Calculations on CdTe (F-43m) ((100) equi-biaxial tensile straining with free Poisson relaxation perpendicular to the plane) with DFT (r2SCAN) (remark: past the first instability in r2SCAN) yield a true stress averaged over the two in-plane directions at ε<sub>biax</sub> = 20% of 6.28 GPa, a true stress averaged over the two in-plane directions at ε<sub>biax</sub> = 22% of 7.01 GPa, a true stress averaged over the two in-plane directions at ε<sub>biax</sub> = 24% of 7.60 GPa, a true stress averaged over the two in-plane directions at ε<sub>biax</sub> = 25% of 7.73 GPa and a true stress averaged over the two in-plane directions at ε<sub>biax</sub> = 26% of 7.76 GPa.
Calculations on InAs (F-43m) ((111) equi-biaxial tensile straining with free Poisson relaxation perpendicular to the plane) with RPBE yield a true stress averaged over the two in-plane directions at ε<sub>biax</sub> = 12% of 6.71 GPa, a true stress averaged over the two in-plane directions at ε<sub>biax</sub> = 14% of 7.08 GPa, a true stress averaged over the two in-plane directions at ε<sub>biax</sub> = 16% of 7.32 GPa, a true stress averaged over the two in-plane directions at ε<sub>biax</sub> = 18% of 7.44 GPa, a true stress averaged over the two in-plane directions at ε<sub>biax</sub> = 20% of 7.46 GPa and a true stress averaged over the two in-plane directions at ε<sub>biax</sub> = 22% of 7.39 GPa.
With RPBE, we obtain for WC (P-6m2) (WC prototype, isotropic in-plane tensile strain in (11-20), out-of-plane dimension relaxed) a true stress averaged over the two in-plane directions at ε<sub>biax</sub> = 0.8% of 6.67 GPa, a true stress averaged over the two in-plane directions at ε<sub>biax</sub> = 2% of 16.1 GPa, a true stress averaged over the two in-plane directions at ε<sub>biax</sub> = 4% of 30.0 GPa, a true stress averaged over the two in-plane directions at ε<sub>biax</sub> = 6% of 41.4 GPa, a true stress averaged over the two in-plane directions at ε<sub>biax</sub> = 8% of 50.4 GPa and a true stress averaged over the two in-plane directions at ε<sub>biax</sub> = 10% of 56.9 GPa.